Computed values

GeLa₄Si₃Zn₄ (space group Imm2) | r2SCAN | volume: 22.7 Å³/atom
HfTiNb4Ga6 (space group C2/m) | r2SCAN | density of states within about 0.4 eV of the Fermi level: 0.442 states/eV per atom | energy of mixing from TiNb2Ga3 and HfNb2Ga3 in the Cmmm structure: 6.855 meV/atom
Pd2Ag7 (space group P-31m), (10-10) surface, 8.5 Å film | r2SCAN | mean distance to the nearest neighbour: 2.776 Å | distance between the film's outermost nuclei: 7.080 Å | shortest distance between two atoms: 2.697 Å
FeGe2 (space group I4/mcm) | PBEsol+DMFT | largest lasting moment of a d shell in the paramagnet: 0.925 μB | largest instantaneous moment of a d shell: 1.892 μB
MgSnSr (space group Pnma), (100) facet, 8.1 Å thin film | PBEsol | surface energy: 0.98 J/m2
Al₂CaTe₄ (space group Cccm), silicon-for-aluminum substitution, 1/12 substitution | HSE06 | substitution energy: 2.27 eV
GeO₈Si₂Zn₂ (space group P1̄), neutral vacant silicon site, 26 atoms per supercell, pure elements as reference | WC (remark: doubtful: it includes the strain energy of another functional's geometry) | formation energy: 12.04 eV
ZrNbSb (space group I4/mmm), (001) surface, 7.4 Å film | PBEsol | surface energy: 1.09 J/m2
AgGaLaSc (space group F4̄3m), (110) facet, 12.6 Å thin film | PBEsol | work function: 3.20 eV
LaBi3In4O12 (space group Pm) | PBEsol | volume: 13.7 Å³/atom
H₂PdRb₂ (space group I4/mmm), (001) facet, 6.3 Å thin film | TASK | ionization potential: 1.19 eV
ScZrIn, (100) film, about 8 Å thick, with Tl for the outermost In | r2SCAN | work function: 3.03 eV
AsGa₃NSb (space group Imm2), (010) facet, 5.9 Å thin film | HSE06 | calculated band gap: 0.00 eV
CuPbF6 (space group R-3), (11-20) surface, 10.8 Å film | r2SCAN | calculated band gap: 0.69 eV
ISiTe (space group C2/m) | HSE06+D3(BJ) | formation energy: -0.35 eV/atom
Sc2Pt5Zn (space group Pbam), (100) surface, 13.9 Å film | r2SCAN | surface energy: 2.06 J/m2
orthorhombic CuGeO₃, gold-for-germanium substitution, 1/6 substitution | rVV10 (remark: not the ground state) | largest spin moment on one atom: 0.512 μB
BeCdZn2S4 (space group R3m), neutral Cu interstitial, 32-atom cell | PBEsol (remark: doubtful) | net spin moment of the cell: 0.221 μB | largest spin moment on one atom: 0.018 μB
Al₂GeMgO₆ (space group C2/c), (001) facet, 10.0 Å thin film | HSE06 | ionization potential: 8.21 eV
RuTi₃ (space group Fm3̄m) | BEEF-vdW | density of states within about 0.2 eV of the Fermi level: 1.266 states/eV per atom | mean Fermi velocity: 2.961 10⁵ m/s | spin polarisation near the Fermi level: -15.80 % | largest spin moment on one atom: 1.061 μB
Cd₃S₂Te₃Zn₂ (space group R3m), (112̄0) facet, 8.5 Å thin film | HSE06 | calculated smallest direct gap: 2.353 eV
Cd₃Hg₂SeTe₄ (space group Imm2), (100) facet, 6.8 Å thin film | PBEsol+D3(BJ) | ionization potential: 5.11 eV
Al₅Co₆Nb (space group Cmmm), (010) facet, 18.3 Å thin film | HSE06 (remark: doubtful) | work function: 4.66 eV
cubic perovskite BaO₃Sn, silicon-for-tin substitution, doped with 25% silicon | r2SCAN0 | calculated widest gap near the Fermi level: 3.616 eV | calculated gap between filled and empty levels: 3.616 eV [measured: undoped BaO3Sn (perovskite, Pm-3m): band gap 3.2 eV]
VAgGa (space group P4/nmm), Ti substituting for V, 1 in 8 | HSEsol | density of states within about 0.4 eV of the Fermi level: 0.312 states/eV per atom
Sr2Au4AgZn3 (space group P-4m2) | r2SCAN | lattice constant a: 4.641 Å | lattice constant c: 10.12 Å
Al₃PtSi₂Y₃ (space group P6̄2m), neutral vacant yttrium site, 27 atoms per supercell | PBEsol | density of states within about 0.4 eV of the Fermi level: 0.333 states/eV per atom
P₄Pd₂Sr (space group I4/mmm), (100) facet, 13.8 Å thin film | HISS (remark: doubtful) | calculated band gap: 0.54 eV
AuPt₈ (space group I4/mmm), neutral nitrogen interstitial, 27 atoms per supercell | r2SCAN | largest shift of a host atom: 0.187 Å
Rb2Cu2Mn2TeS3 (space group C2) | PET-OMat-S (machine-learned potential) (remark: not the ground state) | bulk modulus: 26 GPa
YPd5Ga (space group P4/mmm), Sn substituting for Ga, 1 in 4 | MACE-MPA-0 (machine-learned potential) | substitution energy: 0.17 eV
PtRhSi (space group F4̄3m), zinc-for-platinum substitution, 1/8 substitution | r2SCAN | substitution energy: 1.03 eV